Simulation summary

Q: What does r2SCAN give for an YAu6Si2(113) slab (P4/mmm)?
A: The surface energy is 1.0 J/m².

Q: What does r2SCAN give for a SrY2O4(110) slab (Cmcm)?
A: The surface energy is 1.2 J/m².

Q: What does r2SCAN give for a Mg4In5Al(210) slab (P4/m)?
A: The surface energy is 0.6 J/m².

Q: What does r2SCAN give for a LiRhSnO4(011) slab (Imma) (remark: may be polar)?
A: The surface energy is 1.1 J/m².

Task: estimate the r2SCAN result for an AuGaO2(20-21) slab (P63/mmc) (remark: may be polar).
Answer: surface energy 1.0 J/m²

Task: estimate the r2SCAN result for a Sr2ZnIrO6(112) slab (I4/m).
Answer: surface energy 1.1 J/m²

Task: estimate the r2SCAN result for the (10-10) surface of BaY6Mg2O12 (P-6).
Answer: surface energy 1.0 J/m²

Task: estimate the r²SCAN+rVV10 result for a SrHfN2(001) slab (P4/nmm).
Answer: surface energy 1.1 J/m²

Task: estimate the r2SCAN result for a LiAgGa2Te4(101) slab (I-4).
Answer: surface energy 0.3 J/m²

Task: estimate the PBEsol result for an Y6As5(131) slab (C2/m).
Answer: surface energy 0.8 J/m²

Q: What does r2SCAN give for a Zr4FePt(100) slab (I422)?
A: The surface energy is 1.9 J/m².

Q: What does r2SCAN give for a ScAlSi(10-10) slab (P-62m)?
A: The surface energy is 1.3 J/m².

Q: What does r2SCAN give for a HfZrFe4(331) slab (F-43m)?
A: The surface energy is 2.6 J/m².

Task: estimate the r2SCAN result for a Lu2NS(20-23) slab (P63/mmc).
Answer: surface energy 1.4 J/m²

Task: estimate the r2SCAN result for a ScIr3B(111) slab (Pm-3m).
Answer: surface energy 2.1 J/m²

Task: estimate the r2SCAN result for the (110) surface of Sm2CdSb4 (P-4m2).
Answer: surface energy 0.7 J/m²

Q: What does r²SCAN+rVV10 give for a Hf6RePb2(11-20) slab (P-62m)?
A: The surface energy is 1.7 J/m².

Q: What does r2SCAN give for a Cu23Ag17(010) slab (P1)?
A: The surface energy is 1.1 J/m².

Task: estimate the r2SCAN result for a CuSn4S8(110) slab (F-43m).
Answer: surface energy 0.2 J/m²

Q: What does r²SCAN+rVV10 give for a Hf2N2S(010) slab (Immm)?
A: The surface energy is 1.3 J/m².

Q: What does r2SCAN give for the (111) surface of Cu2BeSnTe4 (I-42m)?
A: The surface energy is 0.4 J/m².

Q: What does r²SCAN+U give for a Sr2NiUO6(10-2) slab (P21/c)?
A: The surface energy is 1.0 J/m².

Task: estimate the r2SCAN result for a Sc2GaSn3(113) slab (Amm2).
Answer: surface energy 0.9 J/m²

Q: What does r2SCAN give for a Sc3AgS(001) slab (Pnma)?
A: The surface energy is 1.3 J/m².